Calculated properties

copper dialuminide in I4/mcm, complex formed by hydrogen in an interstitial position and an aluminum monovacancy (H_i–V_Al) by r²SCAN => relaxation volume (192-site supercell) 0.7 Å³, distance from the defect atom to the nearest Al atom 1.71 Å, distance from the H defect atom to the center of the vacant site 2.06 Å
α-cristobalite SiO2(101) with 4.9 single silanols per nm², band of the Si-O stretch of OH bonded to Si (mixed with the bend of OH bonded to Si; the lower in wavenumber of 2 such; one mode per cell) at the reacting site after the step O-HfCl2(OH)* + H2O → O-HfCl(OH)2* + HCl (earlier: HfCl4 binds at O-H and loses Cl as HCl, then H2O replaces the grafted group's Cl with OH, releasing HCl), 1.6 nm² cell by GGA-PBEsol (remark: not checked against measurements; the product may have lower forms) => infrared intensity (per cell, field normal to the surface) 41 km/mol
ruthenium monosilicide in Pm-3m, in shear on (001) along [100], other stresses relaxed by r²SCAN => distance between the Ru-Si neighbours that the load stretches most (at 0% shear strain) 2.523 Å, distance between the Ru-Si neighbours that the load stretches most (at 1.4% shear strain) 2.535 Å, distance between the Ru-Si neighbours that the load stretches most (at 3.5% shear strain) 2.554 Å, distance between the Ru-Si neighbours that the load stretches most (at 7% shear strain) 2.587 Å, distance between the Ru-Si neighbours that the load stretches most (at 10.5% shear strain) 2.622 Å
fluorinated m-HfO2(-111) with 18.3 F/nm², ligand transfer F* + CF3COOH → CF3COO* + HF, which hands CF3COO to a top Hf atom (originally bonded to 5 F and 3 O), 1.31 nm² cell by ωB97M-V//r2SCAN+rVV10 (remark: not checked against measurements; the ligand ends on another atom; the starting site has a lower form; the surface is metastable, as it has a lower form) => reaction energy (from the separated reactants to the separated products) -0.44 eV